Computed values

Compound, Space group, Functional, Re ε_r at 633 nm wavelength, Imaginary relative permittivity (2nk) at 633 nm
BaIn2As2, R-3m, r2SCAN+rVV10, 19, 7.0
Y5AuTe4, I4/m, r2SCAN+rVV10, 1.3, 8.3
Sr2LaPt9, R-3m, DFT (r2SCAN), -7.8, 23
Pd4Cu3Al, I4/mmm, DFT (r2SCAN), -9.7, 18
Sr4AgZn, P4/mmm, DFT (r2SCAN), -9.2, 7.1
Ti6AuAs2, P-62m, DFT (r2SCAN), -3.2, 22
Sc2HfAuN, P4/mmm, DFT (r2SCAN), 12, 12
Hf2TaN4, Fd-3m, DFT (r2SCAN), 2.4, 1.7
Au2Zn, I4/mmm, DFT (r2SCAN), -17, 6.6
Hf2ZrInC, P4/mmm, DFT (r2SCAN), 14, 13
IrAl3, P63/mmc, DFT (r2SCAN), 13, 9.0
Sc4NiPd2, R-3m, DFT (r2SCAN), -3.6, 9.8
Y2NiIrAl, Imm2, DFT (r2SCAN), -0.37, 17
MgPd3Al2, P4/mmm, DFT (r2SCAN), -9.7, 4.1
CaPdZn, Pnma, DFT (r2SCAN), -10, 19
BaInGe2, Pnma, DFT (r2SCAN), 8.5, 24
Sc2MgAl, P4/mmm, DFT (r2SCAN), -4.9, 13
CaYPt10, Pmmm, DFT (r2SCAN), -11, 21
NbWMo, Fmm2, DFT (r2SCAN), -4.0, 26
La6SbP2Se3, C2/m, r2SCAN+rVV10, 6.1, 2.2
ZnGa6Sn, P4/mmm, DFT (r2SCAN), -57, 21
LaRh5SbP2, P4/mmm, DFT (r2SCAN), 4.2, 18
Hf2MnCu, Fm-3m, DFT (r2SCAN), -2.0, 23
RhPd2PtSn2, Pmc21, DFT (r2SCAN), -4.4, 19